Computed values

Q: What does DFT-HSE06 give for InGeO3 (space group No. 162)?
A: The formation energy is -1.5 eV per atom.

Task: estimate the SevenNet-0 (machine-learned potential) result for Zr2VWCo2Si4 (space group No. 21).
Answer: formation energy -0.6 eV per atom

Q: What does DFT-PBEsol give for AgInSnTe3Se (space group No. 1)?
A: The formation energy is -0.2 eV per atom.

Q: What does PET-OMAD-S (machine-learned potential) give for KIrSe2 (space group No. 166)?
A: The formation energy is -0.6 eV per atom.

Task: estimate the DFT-HSE06 result for Ta6CN2 (space group No. 149).
Answer: formation energy -1.0 eV per atom

Q: What does RPA@r2SCAN give for WNi2 (space group No. 191)?
A: The formation energy is 0.0 eV per atom.

Task: estimate the DFT-PBEsol result for Li2PtH4 (space group No. 139).
Answer: formation energy -0.5 eV per atom

Q: What does DFT-HSE06 give for IrPd3Al4 (space group P4/mmm) (remark: doubtful: it includes the strain energy of another functional's geometry)?
A: The formation energy is -1.1 eV per atom.